SCAN run on MgLa2Y in No. 99, +1.6% (001) biaxial strain finished: volume = 32.7 Å³/atom
PBEsol+D3(BJ) run on Mg2Cd3Se3Te2 in No. 160 finished: mean electron mass = 0.09 m_e
r2SCAN+SOC run on Rb2SCl6 in No. 225 finished: hole mass (harmonic mean over directions) = 2.188 m_e
PET-OMAD-S (machine-learned potential) run on triclinic double perovskite strontium magnesium molybdenum oxide finished: lowest optical phonon at the zone centre (negative if imaginary) = 34.22 cm⁻¹
hybrid DFT (HSE06) run on ScZrSnN in No. 187 finished: density of states within about 0.2 eV of the Fermi level = 0.293 states/eV per atom
optB88-vdW run on vanadium trifluoride in No. 221 finished: lowest optical phonon at the zone centre (negative if imaginary) = 178.1 cm⁻¹
WC run on LaAgMgCd4 in No. 123 finished: density of states within about 0.2 eV of the Fermi level = 0.727 states/eV per atom
DFT (PBEsol) run on Sr4N2HI in R-3m finished: energy of formation = -0.96 eV/atom
DD-r2SCANH run on AlB2N3 in No. 8, under an applied pressure of 12 GPa finished: computed smallest direct gap = 5.305 eV
hybrid DFT (HSE06) run on Ag3PO4 in P-3m1 (remark: without LO-TO splitting) finished: top optical phonon = 1028 cm-1
MACE-MPA-0 (machine-learned potential) run on Al2In2BiAsSb2 in Fmm2 finished: shear modulus (Hill average) = 18.62 GPa, Young's modulus (Hill average) = 48.98 GPa, Poisson's ratio (Hill average) = 0.316, longitudinal speed of sound in a polycrystal = 3.620 km/s, transverse speed of sound in a polycrystal = 1.879 km/s, elastic Debye temperature = 197.4 K
vdW-DF3-opt2 run on ZrTe2 in R-3m finished: computed band gap = 0.00 eV
hybrid DFT (HSE06) run on Sc6AsPS4 in No. 12 finished: volume = 18.2 Å³/atom
PET-OMat-S (machine-learned potential) run on BeAg2GeSe4 in I-42m finished: volume = 23.7 Å³/atom
LDA (VWN) run on AuPd2In in No. 139 finished: density of states within about 0.2 eV of the Fermi level = 0.272 states/eV per atom
hybrid DFT (HSE06) run on Na2KPO4 in I-42m finished: computed smallest direct gap = 6.384 eV
DFT (r2SCAN) run on Sr3Ca3Pt3Ag2Au in C2, +2.4% biaxial strain in the (100) plane, other dimensions held finished: lowest optical phonon at the zone centre (negative if imaginary) = 47.10 cm⁻¹
DFT (PBEsol) run on SrBaPCl in P3m1 finished: static permittivity = 10.1
hybrid DFT (HSE06) run on MoCo2 in Cmcm, at 20 GPa finished: computed band gap = 0.00 eV
PET-OMAD-S (machine-learned potential) run on Nb3Mo in P4/mmm finished: volume = 16.9 Å³/atom
Stillinger-Weber (force field) run on Hg3Zn5S5Se3 in No. 156, -2.4% (0001) biaxial strain finished: lowest optical phonon at the zone centre (negative if imaginary) = 21.59 cm⁻¹
rVV10 run on InGa7Se6S2 in No. 156, uniaxially strained by -1% along [11-20] (remark: without LO-TO splitting) finished: top optical phonon = 306 cm-1
N12-SX run on Y2Pt3AuAl2 in P3m1, on the lattice of Y2Pt3NiAl2 finished: computed band gap = 0.00 eV
MACE-MPA-0 (machine-learned potential) run on V6WPt in No. 139 finished: lowest optical phonon at the zone centre (negative if imaginary) = 120.8 cm⁻¹